Computed values

m-HfO2, titanium–fluorine defect pair (Ti_Hf–F_i), lowest-energy configuration for each charge state; DFT-r2SCAN (remark: the pair may not be bound; not checked against measurements); transition level above valence band (-2/-3) 4.57 eV; pressure coefficient of the transition level's height above the valence band (-2/-3) 34 meV/GPa; pressure coefficient of the transition level's depth below the conduction band (-2/-3) -29 meV/GPa
(0001) surface of β-Si3N4 covered with 6.0 F/nm² and 6.0 NH/nm², reaction Si* + F* + Si(CH3)3(OCH3)(g) → Si(OCH3)* + SiF(CH3)3(g) at a top Si atom (originally bonded to 3 N and 1 F), 1.50 nm² supercell; ωB97M-V//r2SCAN+rVV10 (remark: not checked against measurements); reaction energy of the ligand's uptake -0.19 eV
oxygen interstitial (O_i) in a-In-Ga-Zn-O with In:Ga:Zn = 4:1:1, at a site where it rests at charge 0 as a peroxide ion, with O bonded to Ga at 1.94 Å, Zn at 2.11 Å, In at 2.47 Å, and O bonded to In at 2.25 Å, In at 2.29 Å, Fermi level at the conduction band minimum, against ½O2; DFT-HSE06 (remark: a learned potential made the glass; not checked against measurements, and a related check on crystals missed; one site in one model); formation energy (charge 0) 0.99 eV; formation energy (charge -2) -0.40 eV
post-abstraction complex for RhCl3 + H → RhCl2 + HCl (gas phase), S = 1/2; ωB97X-D3(BJ); total Hirshfeld charge on the first reactant's atoms -0.13 e; net spin population on the first reactant's atoms 1.00
amorphous Y2Si2O7 with one added Al atom, defect charge +1, ensemble average over cells; PBEsol on r2SCAN geometries (remark: not checked against measurements; a learned potential made the glass; a lower path may be missing; charge or spin leaves the guest in some cells; an electronic state is unsure); barrier to migrate 10 Å from its lowest site 3.97 eV
cubic TaC in Fm-3m, no. 225, molybdenum diffusion by exchange with a vacancy, replacing tantalum, with a tantalum-site vacancy as its partner; DFT-r2SCAN (remark: not checked against measurements; a lower path may be missing; activation energies built on it missed their lab check); migration barrier (in all three dimensions) 4.98 eV; top of the highest hop in which the guest moves (above the lowest guest-vacancy pair) 4.64 eV
gaseous Ta(NtBu)H, name: (tert-butylimido)hydridotantalum; binary-encounter-Bethe (BEB) theory on Hartree-Fock orbitals with an ωB97M-V threshold (remark: not checked against measurements; Hartree-Fock's electronic state may differ from DFT's; a ground state's spin is unsure; spin-contaminated; lacks the spin-orbit correction); electron-impact ionization rate coefficient (Maxwellian electrons, kT = 2 eV) 1.6e-15 m³/s; electron-impact ionization rate coefficient (Maxwellian electrons, kT = 3 eV) 8e-15 m³/s; electron-impact ionization rate coefficient (Maxwellian electrons, kT = 5 eV) 3.7e-14 m³/s; electron-impact ionization rate coefficient (Maxwellian electrons, kT = 10 eV) 1.5e-13 m³/s
reaction SiH4* + I* → SiH3* + HI* on Si-terminated ZrSi2(021) (axes c < a < b); rev-vdW-DF2; Si-H distance in the transition state (breaking bond) 2.07 Å; H-I distance in the transition state (forming bond) 1.87 Å; magnitude of the transition state's imaginary frequency (rigid slab) 469 cm-1; net Bader charge on the adsorbate in the transition state -0.43 e; zero-point correction to the forward barrier -0.11 eV